Computed values

We ran r²SCAN on Li_{Al} in AlN (aluminum nitride) (charge -2) and found that its minimum principal value of the onsite force-constant tensor Φii of the lithium atom is 5.5 eV/Å², its intermediate principal on-site spring constant k_mid of lithium is 6.5 eV/Å² and its on-site IFC of Li (stiffest axis) is 6.5 eV/Å². When an O atom (bonded to 3 In and 1 Zn; to 2 In, 1 Ga and 1 Zn without the defect; 2.05 Å from the defect) at an O vacancy (charge +2; the missing O was bonded to 3 In; nearest metals In at 2.1 Å, In at 2.2 Å, In at 2.2 Å, Zn at 3.0 Å and In at 3.2 Å) in amorphous InGaZnO4 is calculated with r²SCAN (remark: not checked against measurements; a learned potential made the glass; without the cell's charged background, about 0.2 eV higher per unit of positive charge; with the core hole its sign may differ), the initial-state oxygen 1s core-electron binding energy minus its mean value in the film without defects is 0.47 eV and the initial-state O 1s core-level binding energy shift relative to the same atom in the defect-free structure is 0.12 eV. We ran optB88-vdW//rev-vdW-DF2 on CH3N(CH)CHCHN(CH2)CH2(ads) → CH3N(C)CHCHN(CH2)CH2(ads) + H(ads) on Ni-terminated δ-Ni2Si(100) (axes b < a < c) (remark: not checked against measurements) and found that its ΔEr (each adsorbed species calculated separately) is 0.55 eV. We ran ωB97M-V/SMD//B3LYP-D4 with no outer waters on [RuF2(OH)3(H2O)]- (solvent: water) (octahedral, triplet) and found that its Ru partial atomic charge (IAO) is 1.73 e, its mean IAO partial charge on the F ligands is -0.70 e, its IAO group charge averaged over the hydroxide ligands is -0.50 e, its q_IAO(H2O ligand) is 0.16 e, its most positive IAO partial charge among the hydrogen atoms is 0.439 e and its Ru spin population is 1.65. When an isolated pair of neutral Sc and Pd atoms (lowest electronic state found, head-on collision, by centre-of-mass energy) is calculated with scalar-relativistic LDA (remark: not checked against measurements), the distance of closest approach at 1000 eV is 0.590 Å and the distance of closest approach at 3000 eV is 0.4045 Å. When [Sn(NH3)4]²⁺ in aqueous solution (distorted seesaw, singlet) is calculated with B3LYP-D4/C-PCM with no outer waters, the highest normal-mode frequency (harmonic) is 3560 1/cm. When an O atom (neighbours Ga at 1.85 Å (which has 4 O), Ga at 1.93 Å (4 O), Ga at 2.05 Å (5 O)) in In-Ga-Zn oxide (amorphous, 1:3:2 metal atomic ratio) (defect-free, quenched sample 2, 1 eV broadening, energy scale calibrated to ZnO's measured peak) is calculated with r2SCAN with a full core hole (remark: such values missed their lab check; a learned potential made the glass), the X-ray absorption onset E_onset at the O K edge (0.25 Mb criterion) is 532.67 eV, the E_centroid (O K-edge XAS, 528–548 eV) is 538.55 eV, the O K-edge XAS peak position (1st of 3 peaks) is 534.5 eV, the O K-edge photoabsorption peak location (no. 2 of 3) is 537.6 eV and the position of the 3rd of 3 oxygen K-edge X-ray absorption peaks is 541.1 eV. We ran PBEsol at r2SCAN's lattice on N_{i} in monoclinic zirconia (charge -1, at a 3-fold site of O, C1 symmetry) (remark: the structure may be metastable in r2SCAN) and found that its length of the defect's N-O bond is 1.474 Å. We ran HSE on interstitial H in a non-crystalline In-Ga-Zn mixed oxide (In:Ga:Zn = 2:3:1 by moles of metal) (174-atom sample no. 7) (remark: a learned potential made the glass; the activation energy is too high, to judge by measurements) and found that its activation energy for long-range migration out of the deepest trap site, charge +1 is 1.44 eV. We ran a mean-field microkinetic model on r2SCAN+rVV10//rev-vdW-DF2 (worse than guessing on published processes) on thermal ALD Rh on Rh(211), pulse sequence [RhCl(PF3)2]2 → H2 (doses: 10 Pa for 2 s then 100 Pa for 10 s, with 5 s purges) (remark: this model missed its lab check; every site acts as a step edge in the model; the slab's lower magnetic state isn't used; self-limited growth; growth may be false, as it's under a layer whose volatility is assumed) and found that its net Rh growth per cycle at 100 °C is 5.9 atoms/nm². We ran GGA-PBEsol on wurtzite-type AlN with lanthanum on 16.7% of the cation sites, filling adjoining basal planes sequentially (stress-free, Al40La8N48 cell, single domain) (remark: not checked against measurements) and found that its e33 piezoelectric coefficient is 1.51 C m⁻², its e31 piezoelectric coefficient is -0.50 C m⁻², its e15 piezoelectric coefficient is -0.70 C m⁻² and its e31,eff of a substrate-clamped thin film is -1.09 C m⁻². We ran PBE0-D3(BJ)/SMD//B3LYP-D4 with no outer waters and a literature proton hydration energy on the aqueous speciation reaction [NbOCl(OH)2(H2O)2] + Cl⁻ + H⁺ = [NbOCl2(OH)(H2O)2] + H2O (remark: not checked against measurements, and ωB97M-V/SMD's mean absolute error on binding constants is 8.1 log units) and found that its common logarithm of the reaction equilibrium constant at 25 °C is 6.9. We ran optB88-vdW//rev-vdW-DF2 on CCHCH2O(ads) on Pt(111) (remark: the same calculation in rev-vdW-DF2 missed its lab check) and found that its formation energy relative to CH4(g), H2O(g) and H2(g) is 3.81 eV. We ran DD-r2SCAN on Pt_{Ga} in CuAu-I ordered In0.5Ga0.5As (net spin 0 μB at charge +1 and 1 μB at charge 0) (remark: the spin is unsure) and found that its (+1/0) level relative to the valence band maximum is 0.19 eV and its (+1/0) level's depth below the conduction band minimum is 0.46 eV. When gaseous ZrCl(OMe)3 is calculated with PBE0-D3(BJ), the distance from the central Zr to the ligand Cl atom is 2.393 Å, the distance from the central Zr to the ligand O atom is 1.906 Å, the IAO charge on the central Zr is 1.54 e and the Bader charge of the central Zr atom is 2.58 e. When MeOH adsorbed on bare β-Mo2N(001) (coverage 0.69 per nm², intact) is calculated with vdW-DF2 (remark: the surface is metastable, as it has a lower form), the shortest O_ads–Mo_surf bond distance is 2.32 Å. When a free-standing 2.32 nm thick (100) film of Cu (copper) (#225) (13 atomic layers, 300 K, current along [011], by projection on atomic spheres) is calculated with r²SCAN, the ballistic conductance projected onto layer 1 from the top, normalized to the total is 7.2 %, the ballistic conductance projected onto layer 2 from the top, normalized to the total is 7.6 %, the ballistic conductance projected onto layer 3 from the top, normalized to the total is 7.8 %, the ballistic conductance projected onto layer 4 from the top, normalized to the total is 7.9 %, the ballistic conductance projected onto layer 5 from the top, normalized to the total is 7.8 % and the ballistic conductance projected onto layer 6 from the top, normalized to the total is 7.8 %. We ran a collision-limit estimate on PBE0-D3(BJ) on the gas-phase reaction SiF3(NC4H8) → SiF3 + NC4H8 (NC4H8: pyrrolidino) (remark: not checked against measurements) and found that its log₁₀ of the upper-bound high-pressure-limit rate coefficient in s⁻¹ at 200 °C is -26.6, its log₁₀ of the upper-bound high-pressure-limit rate coefficient in s⁻¹ at 300 °C is -18.5 and its log₁₀ of the upper-bound high-pressure-limit rate coefficient in s⁻¹ at 400 °C is -12.9. When a C atom (in C4H8O; bonded to 2 H and 2 C; one of 2 alike) of reacted butanal (turned into C4H9O2 (with OH from the slab, on Ti)) on TiN(111) with a mixed O/OH termination (O:OH = 2:1) filling all sites of the next N layer (coverage 1.08 per nm²) is calculated with RPBE ΔSCF on r2SCAN+rVV10 geometries (remark: its lab check passed, but had no case like this; an idealized termination; other products may be lower; the hole is probably overscreened in this small cell), the C 1s core-level binding energy (CLBE, Fermi-level reference, aligned to one measured peak) is 285.17 eV. When the V_{Al}–H_{i} center in α-alumina (#167) (in its lowest form at each charge) is calculated with r²SCAN (remark: not checked against measurements), the lowest principal value of the defect elastic dipole, q = -2, Fermi energy at the valence-band maximum (expansion positive) is -1.8 eV, the intermediate principal value of the elastic dipole tensor (positive = expansive) for charge state -2, Fermi level at the VBM is 9.0 eV and the largest elastic dipole eigenvalue at charge -2, Fermi energy at the valence-band maximum (positive if the lattice expands) is 13.2 eV. We ran scalar-relativistic LDA on the isolated neutral Br–Te diatomic system (lowest electronic state found, relative to the separate atoms) (remark: not checked against measurements) and found that its interaction energy at a separation of 2.2 Å is -2.796 eV and its interaction energy at a separation of 2.4 Å is -3.375 eV. We ran r2SCAN+rVV10 on Ni on Ag(110) in pseudomorphic registry (remark: this method missed its lab check on wetting) and found that its formation energy per atom of monolayer 1 relative to the unstrained bulk metal (negative = wetting) is 1.23 eV, its change in surface energy on adding the first monolayer, relative to the bulk metal is 1.68 J m-2, its adsorption energy per atom of the first monolayer, free-atom reference (positive = exothermic) is 3.61 eV and its energy cost per atom of placing the first monolayer in the second layer, with the substrate's top layer above it is -0.14 eV. We ran r²SCAN on Co_{i} in monoclinic hafnium oxide (#14) (in its lowest form at each charge) (remark: not checked against measurements) and found that its relaxation volume ΔV_rel of the +1 charge state, Fermi energy at the valence band edge is 6.3 Å3 and its ΔV_rel (q = +1, EF = EC) is 7.2 Å3. We ran RPBE on rescaled rev-vdW-DF2 geometries on the O_Ni defect 1.7 Å beneath the Ni/Si-terminated (111) surface of NiSi (axes b < a < c, O relaxes off the site) (remark: the same calculation in rev-vdW-DF2 missed its lab check on pure metals; metastable, as the impurity lies lower away from the site; reference state: a whole plane shifted sideways, so it may depend on the slab's size) and found that its segregation energy relative to the equivalent site 4.0 Å below the surface (negative if this site is favored) is -1.17 eV.